According to DFT-HSE06, RbLuCoO3 (space group Cmcm) has a calculated minimum direct energy gap of 3.58 eV.

At the DFT-HSE06 level, CaHfO$_{3}$ (space group P4mm) shows a calculated minimum direct energy gap of 5.62 eV, a bandgap calculated with spin–orbit coupling (SOC) of 5.17 eV and a calculated smallest direct gap including spin–orbit coupling (SOC) of 5.58 eV.

At the DFT-r2SCAN level, NbVCo$_{2}$Ge$_{2}$ (space group Pm) shows a calculated minimum direct energy gap of 1.03 eV.

At the r²SCAN+rVV10 level, KCuSnCl6 (space group P-31c) shows a calculated minimum direct energy gap of 0.77 eV and a bandgap calculated with spin–orbit coupling (SOC) of 0.76 eV.